Relaxed structures from a DFT study of O on P's site at the Ga core of the Lomer edge dislocation in GaP (F-43m)

They can include metastable forms and reference structures, such as a clean host or a free molecule. Learned potentials proposed many of the starting structures, and made any amorphous part.

The defect in the dipole's cell (Ga280OP279, charge +1), relaxed in r2SCAN:
560
Lattice="19.1433 -19.3605 -1.9294 19.1434 19.3605 1.9258 0 0 15.4207" pbc="T T T"
Ga 19.2 -17.316 -0.018
P 17.39 -15.883 0.005
Ga 19.663 -11.775 -0.004
Ga 23.5 -11.804 -0.001
Ga 15.91 -11.67 -0.001
Ga 12.142 -11.497 -0.001
P 25.496 -10.457 -0.004
P 21.598 -10.393 -0.002
P 14.079 -10.26 -0.001
P 17.825 -10.343 -0.003
P 10.203 -10.242 0
Ga 8.272 -6.372 0.016
Ga 12.115 -6.407 0
Ga 15.872 -6.312 -0.002
Ga 19.592 -6.225 -0.003
Ga 23.447 -6.212 -0.003
Ga 27.371 -6.131 -0.004
Ga 31.308 -6.136 -0.006
P 10.203 -5.148 0.001
P 6.435 -4.962 0.033
P 13.956 -5.023 -0.001
P 17.658 -4.843 -0.002
P 21.468 -4.83 -0.003
P 25.352 -4.774 -0.003
P 33.332 -4.783 -0.009
P 29.342 -4.661 -0.005
Ga 9.005 -1.175 -0.004
Ga 11.426 -1.187 -0.001
Ga 5.334 -0.769 -0.001
Ga 15.098 -0.793 -0.003
Ga 1.478 -0.686 0
Ga 18.951 -0.717 -0.002
Ga 22.832 -0.671 -0.003
Ga 35.856 -0.678 -0.008
Ga 26.781 -0.575 -0.004
Ga 31.909 -0.578 -0.004
P 21.253 -15.994 0.066
P 3.54 0.692 0.119
P 18.743 -18.638 1.926
Ga 17.592 -14.508 1.925
Ga 21.401 -14.536 1.925
P 23.422 -13.202 1.925
P 19.547 -13.139 1.925
P 15.842 -12.999 1.926
Ga 14.067 -8.965 1.926
Ga 17.827 -9.001 1.926
Ga 21.599 -9 1.925
Ga 25.484 -9.026 1.925
Ga 29.348 -9.036 1.924
Ga 10.2 -8.948 1.927
P 8.263 -7.683 1.93
P 12.14 -7.698 1.927
P 15.95 -7.628 1.926
P 19.691 -7.594 1.925
P 23.53 -7.616 1.925
P 27.415 -7.567 1.924
Ga 10.194 -3.87 1.927
Ga 13.836 -3.715 1.927
Ga 17.466 -3.486 1.925
Ga 21.284 -3.455 1.925
Ga 25.217 -3.376 1.925
Ga 33.438 -3.393 1.921
Ga 29.33 -3.231 1.924
P 8.444 -2.402 1.928
P 11.958 -2.427 1.928
P 15.497 -2.13 1.926
P 19.285 -2.067 1.925
P 35.519 -2.057 1.912
P 23.143 -2.034 1.925
P 27.146 -1.929 1.925
P 31.529 -1.933 1.922
Ga 12.578 1.83 1.925
Ga 7.93 1.863 1.92
Ga 16.54 2.011 1.925
Ga 20.396 2.058 1.925
Ga 24.179 2.119 1.925
Ga 34.535 2.119 1.92
Ga 27.704 2.579 1.924
Ga 31.006 2.576 1.923
P 10.236 2.997 1.924
P 14.438 3.331 1.926
P 6.068 3.366 1.94
P 18.382 3.441 1.925
P 22.198 3.493 1.925
P 25.761 3.774 1.924
P 32.951 3.772 1.924
P 29.356 4.123 1.924
Ga 8.281 7.428 1.92
Ga 12.15 7.413 1.923
Ga 16.07 7.552 1.925
Ga 19.909 7.589 1.925
Ga 23.655 7.694 1.925
Ga 27.413 7.86 1.925
P 10.215 8.886 1.923
P 14.067 8.897 1.923
P 17.969 8.97 1.924
P 21.742 9.028 1.924
P 25.482 9.108 1.925
Ga 16.078 13.12 1.912
Ga 19.969 13.137 1.926
Ga 23.693 13.066 1.928
P 18.059 14.488 1.889
P 21.904 14.534 1.928
Ga 6.53 -3.625 1.969
P 4.855 -2 1.985
Ga 4.037 2.016 2.123
P 21.254 -15.994 3.784
P 17.39 -15.883 3.845
P 16.015 11.73 3.848
Ga 18.171 15.811 3.819
P 20.182 17.177 3.76
Ga 19.2 -17.316 3.869
Ga 19.663 -11.775 3.855
Ga 23.5 -11.804 3.851
Ga 15.91 -11.671 3.853
Ga 12.143 -11.498 3.854
P 25.496 -10.457 3.853
P 21.598 -10.393 3.852
P 14.079 -10.26 3.853
P 17.825 -10.343 3.855
P 10.203 -10.242 3.854
Ga 8.281 -6.387 3.854
Ga 12.115 -6.407 3.854
Ga 15.872 -6.312 3.854
Ga 19.592 -6.225 3.853
Ga 23.446 -6.212 3.853
Ga 27.37 -6.132 3.853
Ga 31.304 -6.138 3.853
P 10.201 -5.149 3.854
P 6.44 -4.989 3.854
P 13.955 -5.023 3.854
P 17.658 -4.843 3.853
P 21.467 -4.83 3.853
P 25.35 -4.774 3.853
P 33.326 -4.785 3.852
P 29.339 -4.662 3.852
Ga 9.004 -1.177 3.854
Ga 11.426 -1.185 3.855
Ga 15.098 -0.793 3.854
Ga 18.95 -0.717 3.853
Ga 22.832 -0.671 3.853
Ga 35.78 -0.713 3.851
Ga 26.779 -0.575 3.852
Ga 31.89 -0.585 3.852
Ga 5.282 -0.516 3.855
P 12.999 0.515 3.854
P 7.48 0.566 3.854
P 16.902 0.665 3.853
P 20.774 0.712 3.853
P 24.658 0.785 3.853
P 34.018 0.792 3.851
O 4.128 1.068 3.855
P 28.228 1.296 3.852
P 30.467 1.298 3.852
Ga 10.229 4.462 3.854
Ga 14.276 4.713 3.853
Ga 6.205 4.758 3.854
Ga 18.17 4.807 3.853
Ga 21.981 4.853 3.853
Ga 25.663 5.096 3.852
Ga 33.043 5.097 3.852
Ga 29.353 5.371 3.852
P 8.282 5.997 3.854
P 12.181 5.972 3.853
P 16.16 6.159 3.853
P 20.022 6.222 3.853
P 23.726 6.369 3.852
P 27.42 6.576 3.852
P 31.284 6.578 3.852
Ga 14.064 10.322 3.852
Ga 17.957 10.356 3.852
Ga 21.738 10.365 3.853
Ga 25.49 10.4 3.853
P 23.61 11.744 3.852
P 12.135 11.791 3.852
P 19.867 11.768 3.851
Ga 22.099 15.876 3.869
Ga 4.037 2.016 5.587
Ga 21.437 -14.603 5.748
Ga 6.53 -3.626 5.74
P 4.855 -2 5.724
P 18.783 -18.652 5.783
Ga 17.595 -14.516 5.775
P 19.575 -13.181 5.758
P 23.417 -13.212 5.773
P 15.847 -13.002 5.777
Ga 14.067 -8.966 5.781
Ga 17.826 -9.003 5.782
Ga 21.599 -9.003 5.781
Ga 25.482 -9.028 5.782
Ga 29.347 -9.036 5.784
Ga 10.2 -8.948 5.781
P 8.263 -7.683 5.779
P 12.14 -7.699 5.78
P 15.95 -7.629 5.782
P 19.691 -7.596 5.781
P 23.529 -7.617 5.781
P 27.414 -7.568 5.781
Ga 10.194 -3.87 5.781
Ga 13.836 -3.716 5.782
Ga 17.466 -3.486 5.782
Ga 21.284 -3.455 5.781
Ga 25.217 -3.376 5.781
Ga 33.438 -3.393 5.784
Ga 29.33 -3.231 5.781
P 8.444 -2.402 5.78
P 11.959 -2.428 5.781
P 15.497 -2.13 5.782
P 19.285 -2.067 5.781
P 35.519 -2.057 5.792
P 23.143 -2.034 5.781
P 27.146 -1.929 5.78
P 31.529 -1.933 5.782
Ga 12.578 1.83 5.782
Ga 7.93 1.864 5.788
Ga 16.54 2.011 5.781
Ga 20.395 2.058 5.781
Ga 24.179 2.119 5.781
Ga 34.535 2.118 5.782
Ga 27.704 2.578 5.781
Ga 31.006 2.576 5.781
P 10.237 2.998 5.785
P 14.438 3.332 5.782
P 6.068 3.366 5.769
P 18.382 3.441 5.781
P 22.198 3.493 5.781
P 25.761 3.774 5.78
P 32.952 3.771 5.779
P 29.357 4.123 5.78
Ga 8.281 7.428 5.788
Ga 12.15 7.413 5.783
Ga 16.069 7.552 5.782
Ga 19.907 7.588 5.781
Ga 23.654 7.693 5.78
Ga 27.413 7.859 5.78
P 10.215 8.886 5.784
P 14.066 8.897 5.782
P 17.968 8.971 5.781
P 21.741 9.027 5.78
P 25.481 9.106 5.78
Ga 16.073 13.118 5.782
Ga 19.953 13.125 5.781
Ga 23.688 13.055 5.78
P 18.052 14.491 5.781
P 21.89 14.517 5.781
Ga 19.999 18.215 5.781
P 3.54 0.692 7.591
Ga 19.171 -17.301 7.712
P 17.367 -15.872 7.706
P 21.19 -15.931 7.699
Ga 19.672 -11.8 7.696
Ga 23.494 -11.814 7.706
Ga 15.912 -11.675 7.706
Ga 12.143 -11.498 7.708
P 25.491 -10.464 7.707
P 17.835 -10.358 7.702
P 21.596 -10.4 7.705
P 14.081 -10.262 7.707
P 10.204 -10.242 7.708
Ga 8.273 -6.373 7.693
Ga 12.116 -6.409 7.708
Ga 15.874 -6.316 7.711
Ga 19.593 -6.227 7.709
Ga 23.446 -6.213 7.709
Ga 27.37 -6.132 7.709
Ga 31.308 -6.135 7.711
P 10.204 -5.149 7.707
P 6.436 -4.962 7.676
P 13.957 -5.026 7.71
P 17.659 -4.845 7.709
P 21.468 -4.831 7.709
P 25.351 -4.774 7.708
P 33.332 -4.783 7.713
P 29.341 -4.662 7.709
Ga 9.005 -1.174 7.712
Ga 11.426 -1.187 7.709
Ga 5.334 -0.769 7.711
Ga 15.098 -0.793 7.709
Ga 1.478 -0.686 7.71
Ga 18.951 -0.716 7.709
Ga 22.832 -0.671 7.708
Ga 35.856 -0.678 7.711
Ga 26.781 -0.575 7.708
Ga 31.909 -0.578 7.708
P 7.44 0.535 7.702
P 12.998 0.515 7.71
P 16.902 0.665 7.709
P 20.774 0.712 7.708
P 24.659 0.785 7.709
P 34.043 0.786 7.706
P 28.231 1.295 7.707
P 30.471 1.297 7.708
Ga 10.222 4.458 7.716
Ga 6.173 4.727 7.716
Ga 14.272 4.713 7.71
Ga 18.169 4.807 7.709
Ga 21.981 4.853 7.709
Ga 25.663 5.096 7.708
Ga 33.045 5.096 7.707
Ga 29.353 5.371 7.707
P 8.262 5.976 7.711
P 12.176 5.97 7.711
P 16.159 6.158 7.71
P 20.021 6.222 7.709
P 23.725 6.369 7.708
P 27.42 6.576 7.707
P 31.286 6.577 7.707
Ga 14.063 10.322 7.712
Ga 17.957 10.356 7.711
Ga 21.738 10.365 7.708
Ga 25.49 10.4 7.707
P 16.015 11.73 7.715
P 23.61 11.744 7.709
P 12.135 11.791 7.712
P 19.866 11.768 7.711
Ga 18.171 15.812 7.743
Ga 22.1 15.876 7.693
P 20.182 17.177 7.802
P 18.792 -18.652 9.636
Ga 21.407 -14.563 9.636
Ga 17.583 -14.511 9.636
P 19.55 -13.156 9.636
P 23.408 -13.209 9.635
P 15.838 -12.997 9.636
Ga 14.069 -8.968 9.635
Ga 17.835 -9.018 9.636
Ga 21.598 -9.01 9.635
Ga 25.48 -9.032 9.635
Ga 10.197 -8.942 9.631
P 8.262 -7.673 9.624
P 12.143 -7.7 9.635
P 15.957 -7.639 9.636
P 19.692 -7.6 9.636
P 23.528 -7.621 9.635
P 27.413 -7.57 9.636
Ga 10.209 -3.873 9.637
Ga 6.578 -3.696 9.632
Ga 13.842 -3.716 9.636
Ga 17.469 -3.486 9.636
Ga 21.286 -3.455 9.636
Ga 25.22 -3.375 9.635
Ga 33.469 -3.378 9.636
Ga 29.341 -3.228 9.635
P 8.455 -2.416 9.636
P 11.969 -2.426 9.636
P 4.921 -2.104 9.635
P 15.502 -2.13 9.636
P 19.287 -2.067 9.636
P 23.145 -2.034 9.636
P 35.553 -2.036 9.637
P 27.15 -1.929 9.635
P 31.545 -1.93 9.635
Ga 7.876 1.84 9.636
Ga 12.567 1.83 9.637
Ga 3.896 2.017 9.594
Ga 16.537 2.011 9.636
Ga 20.394 2.058 9.636
Ga 24.178 2.12 9.636
Ga 34.525 2.121 9.635
Ga 27.702 2.577 9.635
Ga 31.001 2.578 9.636
P 10.215 2.985 9.637
P 5.998 3.33 9.63
P 14.433 3.33 9.637
P 18.38 3.441 9.636
P 22.197 3.493 9.636
P 25.76 3.774 9.636
P 32.944 3.775 9.635
P 29.352 4.124 9.635
Ga 8.272 7.415 9.641
Ga 12.147 7.411 9.64
Ga 16.068 7.552 9.638
Ga 19.908 7.589 9.637
Ga 23.654 7.694 9.636
Ga 27.413 7.86 9.635
P 10.209 8.879 9.639
P 14.065 8.896 9.64
P 17.968 8.97 9.639
P 21.741 9.028 9.636
P 25.482 9.108 9.636
Ga 19.969 13.137 9.636
Ga 23.693 13.066 9.632
P 21.904 14.534 9.633
Ga 16.078 13.12 9.65
P 18.059 14.488 9.673
Ga 19.171 -17.301 11.56
P 17.367 -15.872 11.565
P 21.19 -15.931 11.572
Ga 19.671 -11.8 11.576
Ga 23.494 -11.814 11.565
Ga 15.911 -11.674 11.567
Ga 12.138 -11.491 11.565
P 25.491 -10.465 11.564
P 17.834 -10.358 11.571
P 21.595 -10.4 11.566
P 14.08 -10.261 11.565
P 10.199 -10.231 11.565
Ga 8.291 -6.398 11.565
Ga 12.121 -6.41 11.563
Ga 15.876 -6.316 11.561
Ga 19.594 -6.227 11.562
Ga 23.448 -6.213 11.562
Ga 27.374 -6.131 11.562
Ga 31.317 -6.131 11.562
P 10.209 -5.152 11.564
P 6.457 -5.002 11.565
P 13.961 -5.026 11.563
P 17.661 -4.845 11.563
P 21.469 -4.832 11.562
P 25.353 -4.774 11.562
P 33.343 -4.775 11.562
P 29.347 -4.66 11.562
Ga 9.006 -1.181 11.564
Ga 11.427 -1.188 11.564
Ga 5.339 -0.771 11.565
Ga 15.098 -0.793 11.564
Ga 1.484 -0.705 11.565
Ga 18.951 -0.717 11.563
Ga 22.833 -0.671 11.563
Ga 35.869 -0.667 11.562
Ga 26.781 -0.575 11.563
Ga 31.915 -0.576 11.562
P 7.437 0.526 11.565
P 12.997 0.515 11.564
P 3.531 0.679 11.565
P 16.901 0.665 11.563
P 20.774 0.712 11.563
P 24.659 0.785 11.563
P 34.044 0.786 11.562
P 28.231 1.295 11.563
P 30.471 1.296 11.563
Ga 10.212 4.45 11.564
Ga 6.152 4.709 11.565
Ga 14.269 4.712 11.564
Ga 18.168 4.807 11.564
Ga 21.981 4.854 11.564
Ga 25.662 5.096 11.563
Ga 33.039 5.099 11.563
Ga 29.35 5.372 11.563
P 8.248 5.964 11.565
P 12.169 5.964 11.564
P 16.157 6.157 11.564
P 20.021 6.222 11.564
P 23.725 6.37 11.564
P 27.419 6.579 11.564
P 31.281 6.581 11.564
Ga 10.203 10.322 11.565
Ga 14.066 10.324 11.569
Ga 17.964 10.36 11.565
Ga 21.743 10.369 11.563
Ga 25.493 10.404 11.561
P 16.02 11.731 11.576
P 12.136 11.79 11.566
P 19.874 11.773 11.565
P 23.614 11.75 11.56
Ga 18.272 15.913 11.567
Ga 22.104 15.89 11.563
P 20.284 17.306 11.557
P 18.783 -18.652 13.489
Ga 21.437 -14.603 13.523
Ga 17.594 -14.516 13.497
P 19.574 -13.18 13.513
P 23.417 -13.212 13.498
P 15.846 -13.001 13.495
Ga 14.067 -8.965 13.492
Ga 17.826 -9.002 13.49
Ga 21.599 -9.002 13.49
Ga 25.483 -9.028 13.488
Ga 10.196 -8.941 13.498
P 8.261 -7.672 13.505
P 12.14 -7.698 13.493
P 15.95 -7.629 13.491
P 19.691 -7.596 13.491
P 23.53 -7.617 13.49
P 27.415 -7.568 13.489
Ga 10.209 -3.873 13.492
Ga 6.578 -3.697 13.497
Ga 13.843 -3.717 13.491
Ga 17.469 -3.487 13.49
Ga 21.286 -3.456 13.49
Ga 25.22 -3.375 13.49
Ga 33.468 -3.378 13.489
Ga 29.34 -3.228 13.489
P 8.455 -2.416 13.492
P 11.969 -2.426 13.492
P 4.921 -2.104 13.496
P 15.502 -2.13 13.491
P 19.288 -2.067 13.491
P 23.145 -2.035 13.49
P 35.553 -2.036 13.487
P 27.15 -1.929 13.49
P 31.545 -1.93 13.489
Ga 7.875 1.84 13.493
Ga 12.567 1.83 13.491
Ga 3.895 2.017 13.537
Ga 16.537 2.011 13.491
Ga 20.394 2.058 13.491
Ga 24.178 2.119 13.491
Ga 34.525 2.121 13.489
Ga 27.702 2.577 13.49
Ga 31.001 2.578 13.489
P 10.214 2.985 13.492
P 5.998 3.33 13.499
P 14.433 3.329 13.492
P 18.38 3.44 13.491
P 22.197 3.493 13.491
P 25.76 3.773 13.49
P 32.944 3.774 13.49
P 29.352 4.124 13.49
Ga 8.271 7.415 13.489
Ga 12.146 7.409 13.49
Ga 16.07 7.552 13.491
Ga 19.911 7.59 13.491
Ga 23.657 7.697 13.491
Ga 27.414 7.864 13.491
P 10.208 8.878 13.491
P 14.064 8.892 13.491
P 17.971 8.971 13.492
P 21.745 9.031 13.491
P 25.484 9.113 13.491
Ga 19.972 13.144 13.491
Ga 23.692 13.062 13.491
Ga 16.105 13.15 13.492
P 18.093 14.536 13.491
P 21.905 14.533 13.491
P 7.44 0.534 15.427
P 12.998 0.514 15.418
P 16.902 0.665 15.418
P 20.774 0.712 15.418
P 24.659 0.785 15.418
P 34.042 0.785 15.417
P 28.231 1.294 15.418
P 30.471 1.297 15.417
Ga 10.221 4.457 15.413
Ga 6.172 4.726 15.414
Ga 14.273 4.712 15.418
Ga 18.17 4.807 15.418
Ga 21.982 4.854 15.418
Ga 25.663 5.097 15.417
Ga 33.043 5.099 15.417
Ga 29.353 5.372 15.417
P 8.262 5.975 15.418
P 12.175 5.968 15.418
P 16.159 6.157 15.418
P 20.022 6.222 15.418
P 23.726 6.37 15.418
P 27.421 6.578 15.418
P 31.284 6.58 15.417
Ga 10.206 10.325 15.415
Ga 14.066 10.323 15.413
Ga 17.964 10.36 15.418
Ga 21.742 10.369 15.419
Ga 25.492 10.405 15.42
P 16.02 11.731 15.407
P 12.138 11.791 15.416
P 19.874 11.773 15.417
P 23.614 11.75 15.421
Ga 18.271 15.913 15.416
Ga 22.104 15.89 15.419
P 20.284 17.306 15.425
